First-principles data

| Compound | System | Method | Remark | ²⁹Si a_iso [MHz] | Anisotropic ²⁹Si hyperfine constant b (A∥ = a + 2b) [MHz] |
|---|---|---|---|---|---|
| diamond cubic Si | nearest-neighbor Sn(Si)–F(i) pair, charge 0, spin 1/2, about Cs symmetry, nucleus: Si with 4 Si at 2.33 to 2.36 Å, 5.44 Å from the atom with the most spin | HSE06 | this charge is never the stable one; probably depends on the cell's size; the isotropic part lacks core polarization | -33.6 | -1.52 |